dissociation of adsorbed RuCl2(CO)3 into RuCl(CO)3* and Cl* on the Ru/Si-terminated (110) surface of CsCl-type RuSi at an I precoverage of 4.1 nm⁻², 0.97 nm² cell
functional: harmonic transition-state theory on optB88-vdW//rev-vdW-DF2
remark: the same calculation in rev-vdW-DF2 missed its lab check on clean surfaces' barriers; any barrier to entering the layer is left out; may be too fast, as any rise to the separated fragments isn't counted
log10 of the reaction probability per collision from the gas (300 °C, if the layer doesn't block it): 0.0

reaction Ru(MeCp)2* → Ru(cyclo[C(CH2)CHCHCHCH])(MeCp)* + H* on Ru(0001) precovered with 7.5 O per nm², 1.59 nm² cell
functional: harmonic transition-state theory on r2SCAN+rVV10//rev-vdW-DF2
remark: the same calculation in rev-vdW-DF2 missed its lab check on clean surfaces' barriers; the barrier may be too high, as the path starts above the reactants' lowest state; any barrier to entering the layer is left out; may be too fast, as any rise to the separated fragments isn't counted
log10 of the reaction probability per collision from the gas (300 °C, if the layer doesn't block it): 0.0

dissociation of adsorbed AlH(CH3)2 into adsorbed AlH(CH3) and CH3 on Al-terminated Al3Ta(110) with 5.7 preadsorbed I atoms per nm², 1.4 nm² cell
functional: harmonic transition-state theory on rev-vdW-DF2
remark: this method missed its lab check on clean surfaces' barriers; the layer rearranges into a higher form than its reference, and a lower one may exist; any barrier to entering the layer is left out; only an estimate, as no saddle converged; further bonds break past the saddle
log10 of the reaction probability per collision from the gas (300 °C, if the layer doesn't block it): 0.0

dissociation of adsorbed Co(CH2CHCH2)(CO)3 into adsorbed Co(CH2CHCH2)(CO)2 and CO on Si-terminated CoSi2(111) with 6.1 preadsorbed Co atoms per nm², 1.49 nm² cell
functional: harmonic transition-state theory on optB88-vdW//rev-vdW-DF2
remark: the same calculation in rev-vdW-DF2 missed its lab check on clean surfaces' barriers; the barrier may be far too high, as the path may not begin at the reactant's lowest pose; may be too fast, as any rise to the separated fragments isn't counted
log10 of the reaction probability per collision from the gas (300 °C): 0.0

reaction Ni(CH2CHCH2)(Cp)* → Ni(Cp)* + CH2CHCH2* on Ni-terminated δ-Ni2Si(100) (axes b < a < c) precovered with 22.9 Ni per nm², 1.05 nm² cell
functional: harmonic transition-state theory on optB88-vdW//rev-vdW-DF2
remark: the same calculation in rev-vdW-DF2 missed its lab check on clean surfaces' barriers; the barrier may be too high, as the path starts above the reactants' lowest state; the program warned about an electronic state; no saddle was found on the path; may be too fast, as any rise to the separated fragments isn't counted
log10 of the reaction probability per collision from the gas (300 °C): 0.0

surface reaction CH3CH2OH_ads → CH3CH2O_ads + H_ads on Mo(110) with 3.6 × 10¹⁴ cm⁻² of preadsorbed PF3, 1.12 nm² cell
functional: harmonic transition-state theory on rev-vdW-DF2
remark: this method missed its lab check on clean surfaces' barriers; any barrier to entering the layer is left out
log10 of the reaction probability per collision from the gas (300 °C, if the layer doesn't block it): 0.0

H2O* → OH* + H* on Cp-precovered Ir(211) (1.6 Cp/nm²), 1.82 nm² cell
functional: harmonic transition-state theory on r2SCAN+rVV10//rev-vdW-DF2
remark: the same calculation in rev-vdW-DF2 missed its lab check on clean surfaces' barriers; any barrier to entering the layer is left out
log10 of the reaction probability per collision from the gas (300 °C, if the layer doesn't block it): -0.3

reaction Rh(CH2CHCHCH2)(Cp)* → Rh(CH2CHCHCH)(Cp)* + H* on Rh(111) precovered with 5.7 NH per nm², 1.57 nm² cell
functional: harmonic transition-state theory on r2SCAN+rVV10//rev-vdW-DF2
remark: the same calculation in rev-vdW-DF2 missed its lab check on clean surfaces' barriers; the slab's lower magnetic state isn't used; may be too fast, as any rise to the separated fragments isn't counted
log10 of the reaction probability per collision from the gas (300 °C, if the layer doesn't block it): 0.0

SiH2Cl2* → SiHCl2* + H* on Cl-precovered, Si-terminated NbSi2(10-12) (9.1 Cl/nm²), 1.53 nm² cell
functional: harmonic transition-state theory on rev-vdW-DF2
remark: this method missed its lab check on clean surfaces' barriers; the layer has a lower arrangement that the search missed; the surface itself rearranges; counts from the reactant's rearranged layer; the top may be too high, as its layer is in a higher form than the reactant's; the search may have missed a lower arrangement of the layer; may include a further rebuilding of the surface; the barrier may be far too high, as the top wasn't joined to the reactant; any barrier to entering the layer is left out; no saddle, as the path falls straight to the products
log10 of the reaction probability per collision from the gas (300 °C, if the layer doesn't block it): -13.8

the reaction SiH4* → SiH3* + H* on Si-terminated TaSi2(10-12) precovered with 7.9 CH3O per nm², 1.53 nm² cell
functional: harmonic transition-state theory on r2SCAN+rVV10//rev-vdW-DF2
remark: the same calculation in rev-vdW-DF2 missed its lab check on clean surfaces' barriers; the layer has a lower arrangement that the search missed; the surface itself rearranges; counts from the reactant's rearranged layer; the top may be too high, as its layer is in a higher form than the reactant's; the search may have missed a lower arrangement of the layer; may include a further rebuilding of the surface; any barrier to entering the layer is left out
log10 of the reaction probability per collision from the gas (300 °C, if the layer doesn't block it): -2.7

Al(CH3)2Cl* scission to Al(CH3)2* + Cl* on Al-terminated RuAl (100) precovered by 3.1 C5H5 (Cp) nm⁻², 1.61 nm² cell
functional: harmonic transition-state theory on RPBE//rev-vdW-DF2
remark: the barrier may be far too high, as the top wasn't joined to the reactant; any barrier to entering the layer is left out; no saddle, as the path falls straight to the products; may be too fast, as any rise to the separated fragments isn't counted
log10 of the reaction probability per collision from the gas (300 °C, if the layer doesn't block it): -20.7

SiH3CH3* → SiH2CH3* + H* on NiSi2(111), Si-terminated, 7.8 CO nm⁻² precoverage, 1.15 nm² cell
functional: harmonic transition-state theory on RPBE//rev-vdW-DF2
remark: the layer has a lower arrangement that the search missed; the surface itself rearranges; the layer is metastable
log10 of the reaction probability per collision from the gas (300 °C, if the layer doesn't block it): -13.9